First-principles data

DFT (PBEsol) predicts that the band of the Si-O stretch of OH bonded to Si (mixed with the motion of the slab's own bonds; the lower in wavenumber of 2 such; 2 modes per cell) at the reacting site after the step O-H* + SiH3(NiPr2) → O-SiH3* + HNiPr2 on SiO2 (amorphous, surface OH: 4.1 nm⁻²) (1.5 nm² surface cell) (remark: not checked against measurements; one small patch, and a learned potential made the glass; the product may have lower forms) has an infrared intensity per cell for polarization perpendicular to the surface of 51 km/mol.